Calculated properties

gadolinium copper oxide (space group No. 64) by DFT-r2SCAN => formation energy -2.88 eV/atom
ordered CuIn0.5Ga0.5Te2 (space group No. 82) by DFT-r2SCAN => formation energy -0.35 eV/atom
KAgSe (space group No. 129) by HSEsol => formation energy -0.78 eV/atom
Mg2Ni3O5 (space group No. 12) by DFT-r2SCAN => formation energy -1.89 eV/atom
NaCoMn2O6 (space group No. 1) by r²SCAN+U => formation energy -1.77 eV/atom
VMn2Sb3 (space group No. 167) by DFT-r2SCAN => formation energy -0.23 eV/atom
K2LiTlCl6 (space group No. 225) by r²SCAN+rVV10 => formation energy -1.73 eV/atom
rubidium difluorophosphate (space group No. 62) by DFT-r2SCAN => formation energy -2.71 eV/atom
sodium iridate (space group No. 12) by r²SCAN+rVV10 => formation energy -1.40 eV/atom
indium monoantimonide by DFT-PBE => formation energy -0.13 eV/atom; vs experimental value: formation enthalpy = -30.5 kJ/mol (298.15 K)
LuOF (space group P4/nmm) by DFT-HSE06 => formation energy -3.87 eV/atom
SrCo3I8 (space group P-3m1) by r²SCAN+U => formation energy -0.65 eV/atom
YBiCl6 (space group No. 147) by r²SCAN+rVV10 => formation energy -1.95 eV/atom
NH4H2PBr2 (space group No. 12) by r²SCAN+D4 => formation energy -0.40 eV/atom
Lu2CoAl3 (space group No. 194) by DFT-r2SCAN => formation energy -0.51 eV/atom
LuScO3 (space group R-3) by DFT-PBE => formation energy -3.48 eV/atom
CuMnGa4S8 (space group No. 1) by DFT-PBEsol => formation energy -0.58 eV/atom
Rb2CaFeH6 (space group No. 225) by DFT-PBE => formation energy -0.13 eV/atom
trifluorosilane (space group No. 14) by r²SCAN+D4 => formation energy -2.55 eV/atom
Li3Cr2O5 (space group No. 2) by r²SCAN+U => formation energy -2.29 eV/atom
MnNiSb (space group No. 194) by DFT-r2SCAN => formation energy -0.11 eV/atom
Rb4Pb4Sn5 (space group No. 79) by DFT-PBE => formation energy -0.20 eV/atom
SrAuGe (space group No. 44) by DFT-PBE => formation energy -0.70 eV/atom
AgTaO3 (space group Cmcm) by r²SCAN+rVV10 => formation energy -2.21 eV/atom